Within PBE, SiC (silicon carbide) (P63/mmc, No. 194) is found to have a D(E) averaged from about 0.2 eV below to about 0.2 eV above EF of 0.117 states/eV per atom.
Within PBEsol, VTiSi2 (Cmmm) (+1.5% uniaxial strain along [001]) is found to have a D(E) averaged from about 0.2 eV below to about 0.2 eV above EF of 0.648 states/eV per atom, a strain energy of 1.500 meV/atom and a longitudinal stress in uniaxial tension (+) or compression (−) of 2.144 GPa.
Within optB86b-vdW, ZrV3Si4 (Pm, No. 6) is found to have a D(E) averaged from about 0.2 eV below to about 0.2 eV above EF of 0.803 states/eV per atom.
HfW (Cmmm) was studied in WC, where its D(E) averaged from about 0.2 eV below to about 0.2 eV above EF equals 1.203 states/eV per atom and its average vF equals 4.984 10⁵ m/s.
Within PBEsol+D3(BJ), Li3Ag3Sn2 (Pmm2, No. 25) (-4.5% biaxial strain in the (001) plane) is found to have a D(E) averaged from about 0.2 eV below to about 0.2 eV above EF of 0.301 states/eV per atom.
Ag2HgTiO4 (P-3m1, No. 164) was studied in r2SCAN, where its D(E) averaged from about 0.2 eV below to about 0.2 eV above EF equals 0.947 states/eV per atom.
Within PBEsol, Ru5Co2MnNi2 (P4/mmm, No. 123) is found to have a D(E) averaged from about 0.2 eV below to about 0.2 eV above EF of 1.434 states/eV per atom, a spin polarization near EF of -32.75 % and a highest spin magnetic moment among all atomic sites of 2.505 μB.
Within r2SCAN, CaAu5 (F-43m) (-3% biaxial strain in the (111) plane) is found to have a D(E) averaged from about 0.2 eV below to about 0.2 eV above EF of 0.319 states/eV per atom.
ScTaBi2Cl2 (P2/m, No. 10) was studied in PBE+rVV10L, where its D(E) averaged from about 0.2 eV below to about 0.2 eV above EF equals 0.507 states/eV per atom.
ReSb4 (P-1, No. 2) (+0.5% biaxial strain in the (100) plane) was studied in PBEsol, where its D(E) averaged from about 0.2 eV below to about 0.2 eV above EF equals 0.362 states/eV per atom, its strain energy equals 0.650 meV/atom and its half-trace of the in-plane stress tensor (compression negative) equals 0.772 GPa.
Sr2RhO2S2 (Imm2, No. 44) was studied in PBE, where its D(E) averaged from about 0.2 eV below to about 0.2 eV above EF equals 0.450 states/eV per atom, its spin polarization near EF equals -54.26 % and its highest spin magnetic moment among all atomic sites equals 0.385 μB.
Within PBE, Pt3NiGe2Si2 (Pm, No. 6) (+1% biaxial strain in the (100) plane) is found to have a D(E) averaged from about 0.2 eV below to about 0.2 eV above EF of 0.312 states/eV per atom, a strain energy of 1.958 meV/atom and a half-trace of the in-plane stress tensor (compression negative) of 1.775 GPa.
Within r2SCAN, WSiC2 (P63mc, No. 186) is found to have a D(E) averaged from about 0.2 eV below to about 0.2 eV above EF of 0.437 states/eV per atom.
AgInTe2 (silver indium telluride) (R3m, No. 160) was studied in PBEsol, where its D(E) averaged from about 0.2 eV below to about 0.2 eV above EF equals 0.482 states/eV per atom and its average vF equals 6.167 10⁵ m/s.
Within LDA, WMoN2 (P-3m1, No. 164) is found to have a D(E) averaged from about 0.2 eV below to about 0.2 eV above EF of 0.449 states/eV per atom and an average vF of 7.224 10⁵ m/s.
HfMoCN (P3m1, No. 156) (-3% biaxial strain in the (0001) plane, other dimensions held) was studied in LAK, where its D(E) averaged from about 0.2 eV below to about 0.2 eV above EF equals 0.332 states/eV per atom and its average vF equals 3.789 10⁵ m/s.
ScNbSi2 (Pmc21, No. 26) (-1.5% biaxial strain in the (001) plane, other dimensions held) was studied in PBE, where its D(E) averaged from about 0.2 eV below to about 0.2 eV above EF equals 0.258 states/eV per atom, its strain energy equals 8.609 meV/atom and its half-trace of the in-plane stress tensor (compression negative) equals -5.585 GPa.
Within rSCAN, Cd2PtZn (P4/mmm, No. 123) (-3.6% biaxial strain in the (001) plane) is found to have a D(E) averaged from about 0.2 eV below to about 0.2 eV above EF of 0.330 states/eV per atom.
BaMnS3 (P63/mmc) (no spin) was studied in PBEsol+SOC, where its D(E) averaged from about 0.2 eV below to about 0.2 eV above EF equals 1.017 states/eV per atom.
LiNbNCl (P-6m2) (at 3 GPa) was studied in PBEsol, where its D(E) averaged from about 0.2 eV below to about 0.2 eV above EF equals 0.516 states/eV per atom.
Within LDA (VWN), HfZrVN3 (Imm2) (+2% biaxial strain in the (001) plane) is found to have a D(E) averaged from about 0.2 eV below to about 0.2 eV above EF of 0.554 states/eV per atom, a spin polarization near EF of 20.68 % and a highest spin magnetic moment among all atomic sites of 0.862 μB.
Within PBE, Ta2VC3 (I4/mmm, No. 139) is found to have a D(E) averaged from about 0.2 eV below to about 0.2 eV above EF of 0.397 states/eV per atom.
Within LDA, Cu2Ag5In3 (Pm) (+3% biaxial strain in the (001) plane, other dimensions held) is found to have a D(E) averaged from about 0.2 eV below to about 0.2 eV above EF of 0.338 states/eV per atom.
Ag2CdPb (Fm-3m, No. 225) (on the lattice of Li2CdPb) was studied in PBE, where its D(E) averaged from about 0.2 eV below to about 0.2 eV above EF equals 0.305 states/eV per atom and its average vF equals 11.50 10⁵ m/s.